Formula & Space group & System & Method & Result \\
\hline
trigonal Mg4S2SeTe & P3m1, no. 156 & -3% (0001) biaxial strain & PET-OMat-S (machine-learned potential) & V/N 26 Å3/atom \\
tetragonal TiZr2HfO8 & P-4m2, no. 115 & - & HSE03 & computed band-gap energy 3.5 eV \\